Calculated properties

Ag2SrSiS4 in I-42m by r2SCAN meta-GGA => magnetic moment per atom 0.00 μ_B/atom
Na2Ge3P3 in C2/m by r2SCAN+rVV10 => magnetic moment per atom 0.00 μ_B/atom
OsOBr2 in Immm by optB86b-vdW (remark: the magnetic order is undecided) => magnetic moment per atom 0.00 μ_B/atom
CaPb3I8 in R-3m by r2SCAN+rVV10 => magnetic moment per atom 0.00 μ_B/atom
K2CaTiO4 in I-4 by r2SCAN meta-GGA => magnetic moment per atom 0.00 μ_B/atom
CsAsSe2 in C2/m by HSE06 hybrid DFT => magnetic moment per atom 0.00 μ_B/atom
PbSc2Br4Cl4 in C2/m by rev-vdW-DF2 => magnetic moment per atom 0.00 μ_B/atom
K3RhH4F10 in P1 by r2SCAN+rVV10 => magnetic moment per atom 0.00 μ_B/atom
CaZrB2O6 in C2/m by r2SCAN+rVV10 => magnetic moment per atom 0.00 μ_B/atom
CsYMo2O8 in P2/c by HSE06 hybrid DFT => magnetic moment per atom 0.00 μ_B/atom
NaAlSi3O8 in P-4 by r2SCAN meta-GGA => magnetic moment per atom 0.00 μ_B/atom
TlCaF3 in Imma by r2SCAN+rVV10 => magnetic moment per atom 0.00 μ_B/atom
CuInSi2As4 in I-4 by r2SCAN meta-GGA => magnetic moment per atom 0.00 μ_B/atom
Dy2Pd3Ga5 in Ibam by r2SCAN meta-GGA (remark: 4f moments left out) => magnetic moment per atom 0.00 μ_B/atom
Th3PbC in Pm-3m by DFT (PBEsol) => magnetic moment per atom 0.00 μ_B/atom
Zr7NbGa4 in P-3m1 by DFT (PBEsol) => magnetic moment per atom 0.00 μ_B/atom
AuSbTe in P-3m1 by r2SCAN+rVV10 => magnetic moment per atom 0.00 μ_B/atom
K2NaAlH6 in Fm-3m by r2SCAN+rVV10 => magnetic moment per atom 0.00 μ_B/atom
AgSbTe2 in R-3m by HSE06+D3 => magnetic moment per atom 0.00 μ_B/atom
LiSrLaCl6 in P3 by r2SCAN+rVV10 => magnetic moment per atom 0.00 μ_B/atom
BaPtGeH in P3m1 by r2SCAN meta-GGA => magnetic moment per atom 0.07 μ_B/atom
Sr2HfZrO6 in P2_1/m by r2SCAN meta-GGA => magnetic moment per atom 0.00 μ_B/atom
RbNa2H2F in I-4m2 by r2SCAN+rVV10 => magnetic moment per atom 0.00 μ_B/atom
K2Zn3SiAs4 in C222 by r2SCAN meta-GGA => magnetic moment per atom 0.00 μ_B/atom
Sc2HfSe4 in C2/m by r2SCAN+rVV10 => magnetic moment per atom 0.00 μ_B/atom
Sc2AlO3(BO3) in P21/m by DFT (PBEsol) => magnetic moment per atom 0.00 μ_B/atom
BeZrO3 in R-3c by r2SCAN meta-GGA => magnetic moment per atom 0.00 μ_B/atom
CuBe3 in Pm-3n by r2SCAN meta-GGA => magnetic moment per atom 0.00 μ_B/atom
RaPt2P in P4/nmm by r2SCAN+rVV10 => magnetic moment per atom 0.00 μ_B/atom
BiInTe in R-3m by r2SCAN+rVV10 => magnetic moment per atom 0.00 μ_B/atom
AlAsCl6 in P-3 by r2SCAN+rVV10 => magnetic moment per atom 0.00 μ_B/atom
Ca2MgN2 in Cmc2_1 by r2SCAN meta-GGA => magnetic moment per atom 0.00 μ_B/atom